DFT results

Crystal  Space group  Method  Result
Sr4Cu2WMoO12  #83  r2SCAN  ∂E_g/∂p -25.7 meV/GPa; calculated hydrostatic deformation potential of the gap (dE_g/dlnV) 3.56 eV; logarithmic derivative of the magnetic moment with respect to volume 0.08; B 139 GPa
SrBi4S7  #8  r2SCAN+rVV10  ∂E_g/∂p -41.0 meV/GPa; calculated hydrostatic deformation potential of the gap (dE_g/dlnV) 1.61 eV; calculated hydrostatic deformation potential of the lowest direct gap (dE/d ln V) 1.23 eV; B 39.3 GPa
Ba2BiInSe5  #36  r2SCAN+rVV10  ∂E_g/∂p -8.8 meV/GPa; calculated hydrostatic deformation potential of the gap (dE_g/dlnV) 0.35 eV; calculated hydrostatic deformation potential of the lowest direct gap (dE/d ln V) 0.16 eV; B 40.1 GPa
indium(I) chloride  #63  r2SCAN+rVV10  ∂E_g/∂p -285 meV/GPa; calculated hydrostatic deformation potential of the gap (dE_g/dlnV) 5.77 eV; calculated hydrostatic deformation potential of the lowest direct gap (dE/d ln V) 5.02 eV; B 20.2 GPa
Y5AgSe8  #216  r2SCAN+rVV10  ∂E_g/∂p -39.4 meV/GPa; calculated hydrostatic deformation potential of the gap (dE_g/dlnV) 2.27 eV; calculated hydrostatic deformation potential of the lowest direct gap (dE/d ln V) 2.27 eV; B 57.7 GPa
SrMg30FeO32  #123  r2SCAN+U  ∂E_g/∂p 39.1 meV/GPa; calculated hydrostatic deformation potential of the gap (dE_g/dlnV) -6.31 eV; logarithmic derivative of the magnetic moment with respect to volume 0.00; B 161 GPa
GeSiON2  #8  r2SCAN  ∂E_g/∂p 60.0 meV/GPa; calculated hydrostatic deformation potential of the gap (dE_g/dlnV) -7.06 eV; calculated hydrostatic deformation potential of the lowest direct gap (dE/d ln V) -7.06 eV; B 118 GPa
ZnAl2Te2Se2  #1  r2SCAN+rVV10  ∂E_g/∂p 87.9 meV/GPa; calculated hydrostatic deformation potential of the gap (dE_g/dlnV) -3.61 eV; calculated hydrostatic deformation potential of the lowest direct gap (dE/d ln V) -3.64 eV; B 41.1 GPa